{"compound": "Hf2NbMo3", "space_group": "R-3m", "method": "HSE06", "density of states within about 0.2 eV of the Fermi level [states/eV per atom]": 0.451, "shear modulus (Hill average) [GPa]": 73.48, "Young's modulus (Hill average) [GPa]": 196.3, "elastic constant C11 [GPa]": 309.5, "elastic constant C12 [GPa]": 157.1, "elastic constant C13 [GPa]": 138.0}
{"compound": "ZnIr3Mn2", "space_group": "P4/mmm", "system": "on the lattice of W2Ir3Zn", "method": "PBEsol", "reflectance at 589 nm [%]": 64.70, "refractive index at 589 nm": 3.240, "extinction coefficient at 589 nm": 4.329, "refractive index at 193 nm": 1.331, "extinction coefficient at 193 nm": 2.119}
{"compound": "SnInTa6", "space_group": "Pm-3", "method": "SevenNet-l3i5 (machine-learned potential)", "bulk modulus [GPa]": 174}
{"compound": "MgCaSrPAs", "space_group": "Cmc21", "method": "HSE06", "volume [Å³/atom]": 26.0}
{"compound": "Nb2PtCo3", "space_group": "R-3m", "method": "LDA (VWN)", "remark": "doubtful: the average over energy may be far from the value at the Fermi level itself, and can even change the other way", "density of states within about 0.2 eV of the Fermi level [states/eV per atom]": 1.520}
{"compound": "NbTaI6Br2", "space_group": "C2", "system": "+0.75% uniaxial strain along [010]", "method": "rVV10", "electron effective mass [m_e]": 1.23}
{"compound": "GaZn2Cu5", "space_group": "I4/mmm", "system": "+3.6% uniaxial strain along [110]", "method": "r2SCAN", "mean transverse strain [%]": -1.466}
{"compound": "TaScC2", "space_group": "Pmmn", "method": "revTPSS", "density of states within about 0.2 eV of the Fermi level [states/eV per atom]": 0.143}